Relaxed structures from a DFT study of Be on Si's site at the Si core of the 90° Shockley partial in SiC (F-43m)

They can include metastable forms and reference structures, such as a clean host or a free molecule. Learned potentials proposed many of the starting structures, and made any amorphous part.

The defect in the dipole's cell (BeC288Si287, charge -1, net moment 1 μB), relaxed in r2SCAN:
576
Lattice="15.0888 -15.1411 0.0158 16.9147 15.1411 -0.0209 0 0 12.3218" pbc="T T T"
C 15.714 -12.927 0.013
Si 17.467 -12.287 0.016
C 12.056 -10.415 0.013
C 17.397 -10.398 0.01
Si 13.84 -9.779 0.012
C 8.444 -7.881 0.02
C 13.825 -7.884 0.008
Si 15.61 -7.255 0.006
Si 10.243 -7.237 0.007
C 15.646 -5.364 0.004
C 20.928 -5.381 0.005
Si 22.701 -4.789 0.022
Si 6.613 -4.678 0.018
Si 17.433 -4.735 0.002
C 22.754 -2.901 0.023
C 27.848 -2.918 0.008
C 6.547 -2.789 0.017
Si 2.886 -2.193 0.016
Si 14.026 -2.199 0
C 2.628 -0.307 0.038
C 14.281 -0.315 0
Si 0.823 0.321 0.008
Si 6.138 0.37 0.038
C 16.271 2.21 -0.005
C 27.27 2.157 0.007
Si 18.073 2.842 -0.007
Si 29.048 2.829 -0.004
Si 12.796 2.882 -0.004
C 18.151 4.733 0
C 23.549 4.683 0.03
C 12.857 4.753 0.002
Si 25.353 5.334 0.007
Si 14.62 5.37 0.001
Si 19.949 5.356 0.005
C 9.341 7.239 -0.003
C 14.634 7.25 0.005
C 19.969 7.255 0.003
Si 11.104 7.847 0.019
Si 16.399 7.885 0
Si 21.76 7.894 0.009
C 11.084 9.713 0.047
C 16.366 9.773 -0.003
C 21.739 9.795 0
Si 12.829 10.352 0.006
Si 18.132 10.41 -0.005
C 18.037 12.299 -0.012
Si 14.475 12.906 -0.015
Si 10.904 0.478 0.053
Si 23.544 2.757 0.066
Si 24.525 -2.325 0.17
C 25.058 -0.501 0.607
C 26.593 -0.495 1.317
Be 8.609 0.537 1.345
C 13.056 -12.936 1.549
C 20.033 -10.367 1.533
Si 16.51 -9.773 1.55
C 11.132 -7.887 1.55
C 16.493 -7.885 1.546
C 21.777 -7.882 1.538
Si 12.931 -7.253 1.549
Si 18.264 -7.252 1.544
Si 23.548 -7.297 1.549
C 12.967 -5.353 1.547
C 18.293 -5.369 1.542
Si 20.068 -4.755 1.544
Si 9.369 -4.654 1.515
Si 14.771 -4.729 1.545
C 20.15 -2.869 1.538
C 14.878 -2.838 1.544
C 9.414 -2.743 1.459
Si 11.307 -2.155 1.521
Si 16.692 -2.206 1.536
C 22.172 -0.382 1.488
C 16.93 -0.319 1.522
Si 13.453 0.33 1.54
Si 18.755 0.31 1.496
Si 30.18 0.311 1.514
C 3.267 2.229 1.537
C 13.629 2.217 1.535
C 18.956 2.199 1.526
C 8.429 2.307 1.494
Si 15.41 2.846 1.536
Si 20.792 2.804 1.532
Si 4.995 2.901 1.521
Si 10.149 2.904 1.532
C 15.489 4.734 1.54
C 20.845 4.709 1.543
C 26.245 4.666 1.541
C 10.217 4.776 1.535
Si 6.703 5.397 1.51
Si 11.977 5.368 1.543
Si 17.27 5.366 1.539
C 17.29 7.258 1.541
Si 13.745 7.868 1.546
Si 19.072 7.892 1.541
C 13.716 9.747 1.549
C 19.045 9.788 1.538
Si 15.465 10.393 1.537
Si 20.828 10.436 1.538
C 15.375 12.28 1.526
Si 17.116 12.93 1.526
C 16.893 14.821 1.521
Si 14.82 -12.297 1.553
C 14.741 -10.407 1.551
Si 11.134 -9.803 1.554
Si 7.547 -7.226 1.562
C 23.544 -5.446 1.558
C 7.553 -5.298 1.553
Si 25.293 -4.841 1.624
C 3.833 -2.809 1.56
Si 21.925 -2.273 1.552
Si 26.968 -2.331 1.556
Si 5.627 -2.137 1.575
C 5.364 -0.252 1.619
C 11.678 -0.293 1.556
Si 3.506 0.344 1.565
Si 26.271 2.728 1.554
Si 22.654 5.331 1.569
C 11.988 7.237 1.555
C 22.668 7.253 1.552
C 25.266 -2.996 1.715
C 24.384 2.107 1.657
Si 23.92 0.231 1.869
C 9.071 -0.284 2.928
Si 8.612 -2.076 3.025
C 29.283 -0.337 3.013
Si 21.339 0.268 3.017
Si 27.406 0.264 2.965
Si 7.589 2.944 3.008
C 15.719 -12.927 3.092
Si 17.472 -12.289 3.095
C 12.053 -10.423 3.091
C 17.398 -10.403 3.089
Si 13.837 -9.783 3.09
Si 19.154 -9.763 3.083
C 8.443 -7.885 3.099
C 13.825 -7.888 3.087
C 19.133 -7.888 3.083
Si 15.61 -7.257 3.085
Si 20.898 -7.276 3.08
Si 10.238 -7.229 3.087
C 15.647 -5.367 3.083
C 20.905 -5.416 3.084
C 10.259 -5.306 3.076
Si 22.671 -4.848 3.091
Si 12.079 -4.7 3.085
Si 17.432 -4.736 3.081
Si 6.656 -4.63 3.098
C 22.678 -3.02 3.088
C 27.852 -2.904 3.103
C 12.159 -2.802 3.087
C 17.535 -2.848 3.077
C 6.648 -2.673 3.1
Si 2.875 -2.196 3.092
Si 14.012 -2.192 3.082
Si 19.324 -2.224 3.075
C 2.634 -0.306 3.089
C 14.268 -0.308 3.092
C 19.544 -0.336 3.053
Si 0.833 0.322 3.072
Si 10.792 0.344 3.076
Si 16.085 0.322 3.075
C 11.005 2.233 3.062
C 16.275 2.21 3.072
C 21.656 2.156 3.095
C 27.246 2.163 3.067
C 5.822 2.356 3.079
Si 12.769 2.848 3.074
Si 18.078 2.839 3.07
Si 29.036 2.818 3.063
C 12.842 4.732 3.082
C 18.156 4.734 3.077
C 23.546 4.681 3.13
C 7.575 4.808 3.053
Si 25.353 5.33 3.089
Si 9.34 5.39 3.069
Si 14.612 5.359 3.08
Si 19.954 5.358 3.082
C 9.34 7.25 3.081
C 14.629 7.242 3.084
C 19.977 7.263 3.081
Si 11.107 7.842 3.1
Si 16.395 7.881 3.081
Si 21.773 7.908 3.087
C 11.093 9.697 3.128
C 16.362 9.769 3.078
C 21.765 9.828 3.079
Si 12.829 10.356 3.094
Si 18.128 10.407 3.076
C 18.031 12.296 3.067
Si 14.469 12.915 3.058
Si 6.029 0.507 3.228
Si 23.532 2.758 3.186
Si 24.359 -2.349 3.267
C 23.846 -0.514 3.731
Si 8.118 0.505 4.264
C 22.304 -0.502 4.403
C 26.737 -0.381 4.55
C 13.041 -12.94 4.625
Si 14.813 -12.302 4.631
C 14.737 -10.411 4.631
C 20.029 -10.362 4.635
Si 11.152 -9.781 4.632
Si 16.507 -9.776 4.629
C 11.142 -7.875 4.626
C 16.49 -7.888 4.626
C 21.777 -7.877 4.624
Si 18.261 -7.256 4.623
Si 23.547 -7.287 4.636
Si 7.545 -7.23 4.64
Si 12.937 -7.248 4.625
C 12.973 -5.352 4.62
C 18.288 -5.376 4.622
C 23.546 -5.429 4.644
C 7.551 -5.303 4.637
Si 20.062 -4.767 4.622
Si 9.366 -4.66 4.628
Si 14.775 -4.729 4.621
C 20.136 -2.892 4.618
C 3.809 -2.833 4.628
C 14.883 -2.84 4.616
C 9.402 -2.744 4.627
Si 21.907 -2.329 4.61
Si 26.963 -2.274 4.633
Si 16.694 -2.205 4.615
Si 5.581 -2.144 4.632
Si 11.287 -2.147 4.644
C 16.929 -0.319 4.61
Si 13.416 0.338 4.637
Si 18.735 0.314 4.597
Si 30.159 0.308 4.573
C 3.255 2.228 4.628
C 13.631 2.22 4.615
C 18.944 2.204 4.613
C 8.433 2.324 4.561
Si 15.413 2.844 4.613
Si 20.772 2.819 4.619
Si 26.341 2.807 4.639
Si 4.983 2.909 4.625
Si 10.187 2.898 4.596
C 15.491 4.733 4.619
C 20.838 4.719 4.627
C 26.281 4.71 4.624
C 10.214 4.768 4.609
Si 22.647 5.341 4.65
Si 6.699 5.401 4.596
Si 11.979 5.367 4.623
Si 17.271 5.364 4.618
C 11.987 7.235 4.637
C 17.289 7.254 4.62
C 22.665 7.258 4.632
Si 13.747 7.865 4.626
Si 19.07 7.886 4.621
C 13.719 9.741 4.628
C 19.039 9.779 4.616
Si 15.465 10.395 4.617
Si 20.818 10.423 4.617
C 15.373 12.285 4.604
Si 17.116 12.931 4.605
C 16.895 14.824 4.587
Si 25.303 -4.829 4.683
C 25.28 -2.975 4.739
C 5.165 -0.285 4.691
C 11.572 -0.265 4.675
Si 3.426 0.334 4.652
C 24.558 2.141 4.742
Si 24.99 0.258 4.954
C 7.819 -0.284 5.983
Si 21.511 0.259 6.046
Si 19.336 -2.221 6.15
Si 8.322 -2.134 6.098
C 19.631 -0.338 6.098
C 29.366 -0.34 6.129
Si 16.087 0.322 6.145
Si 27.571 0.262 6.084
C 21.688 2.158 6.136
Si 7.588 2.933 6.105
C 7.576 4.793 6.132
Si 9.342 5.385 6.146
C 18.034 12.298 6.15
Si 14.475 12.907 6.146
C 15.711 -12.928 6.175
Si 17.462 -12.287 6.177
C 12.056 -10.416 6.174
C 17.395 -10.398 6.172
Si 13.84 -9.779 6.172
Si 19.15 -9.744 6.166
C 8.444 -7.882 6.18
C 13.825 -7.884 6.168
C 19.137 -7.868 6.165
Si 15.61 -7.255 6.167
Si 20.907 -7.254 6.162
Si 10.243 -7.24 6.168
C 15.646 -5.364 6.163
C 20.928 -5.379 6.166
C 10.275 -5.331 6.155
Si 22.701 -4.788 6.182
Si 6.604 -4.692 6.176
Si 12.091 -4.714 6.16
Si 17.433 -4.734 6.162
C 22.754 -2.9 6.183
C 27.849 -2.917 6.169
C 6.526 -2.805 6.173
C 12.195 -2.824 6.154
C 17.538 -2.844 6.157
Si 2.88 -2.195 6.177
Si 14.03 -2.196 6.157
C 2.618 -0.308 6.2
C 14.293 -0.314 6.152
Si 0.817 0.321 6.17
Si 6.053 0.359 6.188
C 16.275 2.211 6.154
C 27.27 2.157 6.168
C 5.873 2.257 6.152
C 11.069 2.347 6.151
Si 18.075 2.842 6.152
Si 23.544 2.757 6.226
Si 29.048 2.829 6.157
Si 12.819 2.896 6.156
C 18.152 4.733 6.16
C 23.549 4.682 6.191
C 12.866 4.764 6.164
Si 25.353 5.333 6.168
Si 14.627 5.376 6.161
Si 19.949 5.355 6.165
C 9.34 7.242 6.157
C 14.637 7.255 6.166
C 19.967 7.253 6.164
Si 11.104 7.849 6.179
Si 16.401 7.887 6.161
Si 21.757 7.889 6.17
C 11.083 9.714 6.208
C 16.366 9.774 6.158
C 21.733 9.789 6.16
Si 12.83 10.353 6.167
Si 18.131 10.409 6.156
Si 24.525 -2.325 6.331
Si 10.909 0.499 6.283
C 25.058 -0.501 6.768
Si 8.812 0.507 7.335
C 26.593 -0.494 7.478
C 9.414 -2.732 7.615
C 22.171 -0.382 7.648
C 8.447 2.322 7.632
C 13.056 -12.936 7.711
Si 14.819 -12.297 7.715
C 14.74 -10.407 7.713
C 20.031 -10.366 7.695
Si 11.134 -9.804 7.716
Si 16.509 -9.773 7.711
C 11.132 -7.888 7.711
C 16.492 -7.885 7.707
C 21.776 -7.88 7.699
Si 12.932 -7.254 7.709
Si 18.263 -7.251 7.706
Si 23.547 -7.295 7.71
Si 7.547 -7.228 7.723
C 12.969 -5.355 7.705
C 18.293 -5.368 7.703
C 23.544 -5.445 7.719
C 7.553 -5.297 7.712
Si 20.067 -4.753 7.706
Si 9.371 -4.658 7.673
Si 14.773 -4.729 7.704
C 20.149 -2.868 7.699
C 3.829 -2.813 7.721
C 14.881 -2.837 7.702
Si 21.924 -2.273 7.713
Si 26.968 -2.33 7.717
Si 11.339 -2.152 7.681
Si 16.696 -2.204 7.695
Si 5.617 -2.14 7.736
C 11.76 -0.301 7.732
C 16.937 -0.318 7.68
Si 3.489 0.342 7.733
Si 13.5 0.327 7.708
Si 18.759 0.311 7.655
Si 30.18 0.311 7.677
C 3.262 2.228 7.699
C 13.647 2.219 7.697
C 18.958 2.2 7.687
Si 26.271 2.728 7.715
Si 15.421 2.849 7.698
Si 20.793 2.805 7.693
Si 4.986 2.902 7.684
Si 10.197 2.945 7.683
C 15.495 4.736 7.701
C 20.846 4.71 7.704
C 26.245 4.666 7.702
C 10.219 4.796 7.698
Si 22.654 5.33 7.73
Si 6.697 5.402 7.671
Si 11.987 5.378 7.703
Si 17.273 5.368 7.701
C 11.99 7.243 7.716
C 17.292 7.259 7.702
C 22.669 7.253 7.712
Si 13.748 7.871 7.707
Si 19.073 7.892 7.702
C 13.716 9.749 7.71
C 19.044 9.787 7.699
Si 15.466 10.395 7.699
Si 20.825 10.433 7.7
C 15.375 12.28 7.688
Si 17.116 12.93 7.689
C 16.894 14.821 7.686
Si 25.293 -4.84 7.786
C 5.336 -0.256 7.785
C 24.384 2.107 7.818
C 25.266 -2.995 7.876
Si 23.92 0.231 8.03
C 9.102 -0.272 9.057
Si 27.406 0.264 9.127
Si 19.154 -9.762 9.246
C 13.825 -7.888 9.248
C 19.133 -7.888 9.245
Si 15.61 -7.256 9.247
Si 20.897 -7.275 9.242
Si 10.239 -7.228 9.248
C 15.647 -5.366 9.244
C 20.904 -5.415 9.245
C 10.26 -5.303 9.235
Si 12.084 -4.705 9.244
Si 17.432 -4.735 9.243
C 22.677 -3.019 9.249
C 12.172 -2.811 9.247
C 17.535 -2.847 9.238
Si 14.026 -2.192 9.244
Si 19.324 -2.223 9.236
Si 8.612 -2.097 9.192
C 19.544 -0.334 9.215
C 29.282 -0.337 9.175
Si 0.835 0.322 9.24
Si 10.871 0.344 9.232
Si 16.105 0.323 9.239
Si 21.339 0.268 9.178
C 11.014 2.237 9.216
C 16.282 2.212 9.236
C 27.246 2.163 9.228
C 5.823 2.352 9.233
Si 18.083 2.841 9.232
Si 29.036 2.818 9.225
Si 7.578 2.947 9.183
Si 12.784 2.852 9.232
C 12.846 4.735 9.242
C 18.158 4.735 9.238
C 7.578 4.805 9.203
Si 9.34 5.397 9.234
Si 14.616 5.361 9.241
Si 19.956 5.359 9.244
C 14.63 7.244 9.245
C 9.339 7.253 9.242
C 19.979 7.265 9.242
Si 16.397 7.882 9.242
Si 21.774 7.909 9.248
C 16.363 9.77 9.239
C 21.767 9.831 9.24
Si 18.129 10.408 9.237
C 18.032 12.297 9.23
Si 14.469 12.916 9.219
C 15.72 -12.927 9.255
Si 17.472 -12.288 9.26
C 12.053 -10.423 9.253
C 17.397 -10.403 9.251
Si 13.837 -9.783 9.251
C 8.444 -7.883 9.26
Si 22.671 -4.847 9.252
Si 6.659 -4.63 9.259
C 27.852 -2.904 9.264
C 6.655 -2.667 9.258
Si 2.878 -2.196 9.257
C 2.637 -0.306 9.261
C 14.305 -0.309 9.259
C 21.657 2.157 9.257
Si 23.533 2.758 9.347
C 23.546 4.682 9.291
Si 25.353 5.33 9.25
Si 11.107 7.845 9.262
C 11.093 9.699 9.29
Si 12.829 10.357 9.256
Si 24.358 -2.349 9.428
Si 6.039 0.502 9.385
C 23.845 -0.514 9.892
Si 8.138 0.511 10.443
C 22.304 -0.502 10.564
C 26.736 -0.381 10.711
Si 30.16 0.308 10.735
C 8.432 2.333 10.708
C 13.042 -12.94 10.787
Si 14.814 -12.302 10.793
C 14.737 -10.411 10.793
C 20.032 -10.363 10.794
Si 11.152 -9.78 10.793
Si 16.508 -9.776 10.791
C 11.142 -7.874 10.787
C 16.49 -7.888 10.788
C 21.778 -7.88 10.782
Si 18.261 -7.256 10.785
Si 23.548 -7.287 10.799
Si 7.547 -7.226 10.801
Si 12.937 -7.248 10.787
C 12.973 -5.353 10.782
C 18.288 -5.375 10.784
C 23.546 -5.43 10.805
C 7.555 -5.297 10.798
Si 20.061 -4.767 10.783
Si 25.302 -4.829 10.845
Si 9.37 -4.653 10.79
Si 14.775 -4.729 10.783
C 20.136 -2.892 10.78
C 3.821 -2.826 10.79
C 14.884 -2.841 10.782
C 9.416 -2.732 10.785
Si 21.907 -2.329 10.771
Si 26.962 -2.274 10.794
Si 11.301 -2.161 10.8
Si 16.695 -2.204 10.78
Si 5.599 -2.134 10.804
C 11.608 -0.282 10.814
C 16.935 -0.318 10.78
Si 3.448 0.337 10.82
Si 13.442 0.335 10.793
Si 18.738 0.315 10.762
C 3.262 2.229 10.789
C 13.629 2.218 10.778
C 18.946 2.205 10.777
Si 15.414 2.845 10.776
Si 20.773 2.82 10.782
Si 26.341 2.807 10.8
Si 4.991 2.906 10.791
Si 10.178 2.9 10.752
C 15.49 4.733 10.78
C 20.839 4.721 10.788
C 26.281 4.711 10.785
C 10.215 4.767 10.767
Si 22.648 5.343 10.812
Si 6.703 5.396 10.76
Si 11.979 5.366 10.784
Si 17.272 5.364 10.779
C 11.988 7.234 10.798
C 17.291 7.255 10.781
C 22.667 7.261 10.794
Si 13.747 7.864 10.787
Si 19.072 7.889 10.782
C 13.719 9.74 10.789
C 19.042 9.782 10.777
Si 15.465 10.395 10.778
Si 20.824 10.428 10.779
C 15.374 12.286 10.765
Si 17.117 12.932 10.767
C 16.895 14.824 10.75
C 25.28 -2.975 10.901
C 5.2 -0.275 10.867
C 24.558 2.141 10.903
Si 24.99 0.258 11.115
C 7.944 -0.257 12.14
Si 21.511 0.259 12.208
Si 27.571 0.262 12.245
Si 19.153 -9.745 12.327
C 19.138 -7.869 12.325
Si 20.909 -7.257 12.323
C 10.274 -5.329 12.316
Si 12.089 -4.713 12.323
C 12.192 -2.823 12.32
C 17.538 -2.845 12.32
Si 19.336 -2.222 12.312
Si 8.351 -2.084 12.275
C 19.631 -0.338 12.262
C 29.364 -0.34 12.29
Si 16.082 0.321 12.311
C 21.689 2.158 12.298
C 5.882 2.259 12.311
C 11.033 2.32 12.307
Si 7.609 2.914 12.298
C 7.579 4.788 12.289
Si 9.341 5.377 12.312
